Calculated properties

[r²SCAN+U] Co₂(OH)₃Cl (cobalt hydroxychloride) in C2/m: upper limit of the phonon spectrum = 3744 cm^-1, highest LO phonon frequency at Γ = 3744 cm^-1, DOS-weighted average phonon frequency ω_av = 762 cm^-1, first-moment Debye temperature = 1462 K, width of the largest phonon bandgap = 2819 cm^-1, vibrational energy at 0 K = 141.7 meV per atom
[r²SCAN] BaB₄O₇ (barium tetraborate) in Pmn2₁: upper limit of the phonon spectrum = 1346 cm^-1, highest LO phonon frequency at Γ = 1346 cm^-1, DOS-weighted average phonon frequency ω_av = 629 cm^-1, first-moment Debye temperature = 1206 K, width of the largest phonon bandgap = 0 cm^-1, vibrational energy at 0 K = 116.9 meV per atom
[r²SCAN] Mg₂O₈Pt₃ in C2/m: upper limit of the phonon spectrum = 722 cm^-1, highest LO phonon frequency at Γ = 721 cm^-1, DOS-weighted average phonon frequency ω_av = 402 cm^-1, first-moment Debye temperature = 770 K, width of the largest phonon bandgap = 8 cm^-1, vibrational energy at 0 K = 74.7 meV per atom
[r²SCAN] TlGe3TaO9 in P-6c2: upper limit of the phonon spectrum = 988 cm^-1, DOS-weighted average phonon frequency ω_av = 380 cm^-1, first-moment Debye temperature = 730 K, width of the largest phonon bandgap = 162 cm^-1, vibrational energy at 0 K = 70.7 meV per atom, specific heat at constant volume at 298 K = 0.344 J g⁻¹ K⁻¹